Calculated properties

CaNi2SiAs (I4mm), phosphorus incorporated on the arsenic sublattice (PAs), 1 in every 5 substituted by optB86b-vdW (remark: doubtful: it includes the strain energy of another functional's geometry) → substitution energy E_sub -0.6 eV
MnCo2Ga3 (P4/mmm), (110) face, slab thickness = 5.9 Å by PBEsol → γ_surf 1.8 J/m2
Sc4BiSe2 (P21/m), tin incorporated on the bismuth sublattice (SnBi), 1 in every 4 substituted by PBEsol → substitution energy E_sub -0.1 eV
PdAu3Ag5Sn3 (P3m1), indium incorporated on the palladium sublattice (InPd), 1 in every 4 substituted by HISS → density of states within about 0.4 eV of the Fermi energy 0.279 states/eV per atom
PdAg3 (P63/mmc), (10-10) face, slab thickness = 9.8 Å by r²SCAN → work function φ 4.5 eV
Hf3Mn2Pd (P4/mmm), (110) face, slab thickness = 9.0 Å by AM05 → work function φ 3.5 eV
MnPd4 (I4/m) by HSE06 (remark: not the ground state) → calculated E_gap 0.0 eV
ordered Ta0.5Nb1.5Au (Imma) by r²SCAN → density 13.30 g/cm3, average distance from each atom to its closest neighbor 2.828 Å, a 4.763 Å, b 4.764 Å, lattice parameter c 18.79 Å, Nb–neighbour distance averaged over the 14 closest atoms 3.048 Å
ZrNi2Si2 (I4/mmm), gold incorporated on the nickel sublattice (AuNi), 1 in every 10 substituted by r²SCAN → density of states within about 0.4 eV of the Fermi energy 0.536 states/eV per atom
CoNiAs (Pnma), (010) face, slab thickness = 7.0 Å by r²SCAN+rVV10 → work function φ 4.7 eV
TiAuZn2, film, in (110) orientation,, thickness ~9 Å, Ag replacing the outermost Zn atoms by PBEsol → total magnetic moment per atom 0.1 μB/atom
Pd3AuP8 (R-3), neutral oxygen interstitial (O_i), 24-atom simulation cell, with respect to the elemental phases by PBEsol → E_f -0.3 eV
In2Te (Cmcm) by PET-MAD-S 1.6 (machine-learned potential) → E_f -0.3 eV/atom; vs measured: In2Te (phase not stated): formation enthalpy = -19 kcal/mol (298 K)
RbCaSb (P4/nmm), (100) face, slab thickness = 16.0 Å by LAK (remark: doubtful: it includes the strain energy of another functional's geometry) → γ_surf 0.5 J/m2
LaRhNiSnSb (P4/nmm), (100) face, slab thickness = 6.6 Å by r²SCAN → work function φ 3.9 eV
TiWO4 (C2/m) by PET-OMAD-S+D3(BJ) (machine-learned potential) → ω_max(Γ) of the simulation cell 803.0 cm-1
Sr3Zn2Sn2 (C2/m), yttrium incorporated on the strontium sublattice (YSr) (12-fold site), 1 in every 15 substituted by r²SCAN → density of states within about 0.4 eV of the Fermi energy 0.423 states/eV per atom
Cs2RbCr3Se6 (Cm) by PBEsol → Hill-averaged shear modulus GH 27.56 GPa, VRH-averaged elastic modulus E 69.46 GPa, ω_max(Γ) of the simulation cell 254.0 cm-1, maximum local spin moment 2.991 μ_B, energy relative to the composition-weighted average of RbCrSe2 and CsCrSe2 in their R3m forms 3.125 meV atom⁻¹, Hill-averaged Poisson ratio 0.260
SnHgS2 (P-3m1), (10-10) face, slab thickness = 12.6 Å by r²SCAN+D3(BJ)-ATM → γ_surf 0.4 J/m2
NbMo3 (R-3m) by PET-MAD-S 1.6 (machine-learned potential) → softest optical mode frequency at q = 0 (negative if unstable) 131.9 cm-1
YScCu (I4mm), (110) face, slab thickness = 7.0 Å by HSE06 → work function φ 3.0 eV
NbMo2Pt2Si6 (Cm) by r²SCAN → Mo–neighbour distance averaged over the 10 closest atoms 2.689 Å
FePd3 (R-3m) by PBEsol → calculated E_gap 0.0 eV; vs measured: FePd3 (Pm-3m): band gap = 0 eV (a metal, no gap)
VTaGe (P-62m) by MACE-MPA-0 (machine-learned potential) → compression modulus 195 GPa